Calculated properties

crystal & case & method & remark & Arrhenius activation energy of molecular desorption (250 °C) [eV] & log10 of the rate constant of molecular desorption in s⁻¹ (150 °C) & log10 of the rate constant of molecular desorption in s⁻¹ (250 °C) & log10 of the rate constant of molecular desorption in s⁻¹ (350 °C) \\
\hline
amorphous HfO2 with 6.7 OH per nm² & tetrakis(dimethylamido)hafnium adsorbed on a full inhibitor layer of (3-aminopropyl)triethoxysilane (bound by APTES + H* → SiC7H18NO2* + C2H6O; 1.7 per nm²), 1.19 nm² cell & transition-state theory on ωB97M-V//r2SCAN+rVV10 & not checked against measurements; one patch of a glass that a learned potential made; with estimated vibrations & 0.92 & 8.1 & 10.2 & 11.6 \\